First-principles data

[DFT-PBEsol] RhBiS in P213: formation energy = -0.5 eV/atom
[DFT-HSE06] ordered ZrTe0.5Se0.5 in Pmc21, No. 26: formation energy = -1.2 eV/atom
[DFT-PBEsol] Cu2In2PdPtZr2 in P-4m2, No. 115, 1:1 superlattice: formation energy = -0.5 eV/atom
[r2SCAN-L] SbSnV2 in Pmmm, No. 47, 1:1 superlattice (remark: doubtful: it includes the strain energy of another functional's geometry): formation energy = -0.1 eV/atom
[DFT-PBEsol] ordered PbMgSnTe1.5Se1.5 in Pm, No. 6, 1:1 superlattice: formation energy = -0.6 eV/atom
[BEEF-vdW] CoFe2Ir7Ni2 in Cmmm, No. 65, 1:1 superlattice (remark: doubtful: it includes the strain energy of another functional's geometry): formation energy = 0.0 eV/atom
[PET-MAD-S 1.6 (machine-learned potential)] LiPd2 in Fd-3m: formation energy = -0.2 eV/atom
[DFT-PBEsol] ordered ZnSe0.25Te0.75 in R3m, No. 160: formation energy = -0.4 eV/atom
[DFT-PBEsol] CuMoNbTi in Pmmm, No. 47, 1:1 superlattice: formation energy = -0.1 eV/atom
[MACE-MPA-0 (machine-learned potential)] magnesium metasilicate post-perovskite in Cmcm, No. 63: formation energy = -2.7 eV/atom; vs measured: MgSiO3 (enstatite, Pbca): formation enthalpy = -1548.9 kJ/mol (298 K)
[MS2] Ag2BrCl2Cs in Cmcm, No. 63 (remark: doubtful: it includes the strain energy of another functional's geometry): formation energy = -1.0 eV/atom
[SevenNet-l3i5 (machine-learned potential)] F4KLa in P4/mmm, No. 123: formation energy = -3.8 eV/atom
[vdW-DF2] Au2LaSn2 in P4/nmm, No. 129 (remark: doubtful: it includes the strain energy of another functional's geometry): formation energy = -0.3 eV/atom
[DFT-r2SCAN] hexagonal Ni3Sn: formation energy = -0.1 eV/atom; vs measured: formation enthalpy = -97.3 kJ/mol (298 K)
[DFT-PBEsol] AuPd2Sn in Fm-3m, No. 225: formation energy = -0.4 eV/atom
[TPSS] KInSb in C2/m (remark: doubtful: it includes the strain energy of another functional's geometry): formation energy = -0.4 eV/atom
[DFT-r2SCAN] MnCoPtAl in F-43m (remark: doubtful: it includes the strain energy of another functional's geometry): formation energy = -0.7 eV/atom
[DFT-HSE06] CaCu4O6Pb in Pmm2, No. 25, 1:1 superlattice: formation energy = -0.9 eV/atom
[DFT-PBEsol] Ca2Pb2AsP in P4mm: formation energy = -0.7 eV/atom
[SCAN+rVV10] Ag4PtAu in P-3m1, 1 + 1 superlattice (remark: doubtful: it includes the strain energy of another functional's geometry): formation energy = 0.0 eV/atom
[DFT-PBEsol] BCuHg2S4 in I-4, No. 82: formation energy = -0.3 eV/atom
[WC] PbRhSn in Cmce, No. 64, 1:1 superlattice (remark: doubtful: it includes the strain energy of another functional's geometry): formation energy = -0.2 eV/atom
[SCAN+rVV10] Cu3P2Y in P-3m1, No. 164: formation energy = -0.7 eV/atom
[DFT (LDA)] Fe2GaGe in Fm-3m, No. 225 (remark: doubtful: it includes the strain energy of another functional's geometry): formation energy = -0.2 eV/atom
[r2SCAN+SOC] AlHfNTiZr in Amm2, No. 38, 1:1 superlattice (remark: doubtful: it includes the strain energy of another functional's geometry): formation energy = -1.1 eV/atom
[SCAN+rVV10] Co6FeGa4Mn in Cmmm, No. 65, 1:1 superlattice (remark: doubtful: it includes the strain energy of another functional's geometry): formation energy = -0.3 eV/atom
[DFT-PBEsol] AgCuN4P2 in I-4, No. 82, 1:1 superlattice (remark: doubtful: two programs disagree under PBEsol): formation energy = -0.2 eV/atom
[DFT-PBEsol] Pd3Al in Pm-3m: formation energy = -0.6 eV/atom
[DFT-r2SCAN] chalcopyrite BCuS2: formation energy = -0.5 eV/atom
[DFT-PBEsol] Ag2Ga in Cmcm, No. 63: formation energy = 0.0 eV/atom
[MACE-MPA-0 (machine-learned potential)] FeLiNbSn in F-43m, No. 216: formation energy = -0.2 eV/atom
[r2SCAN+SOC] Ta5Cu in P4/mmm (remark: doubtful: it includes the strain energy of another functional's geometry): formation energy = 0.1 eV/atom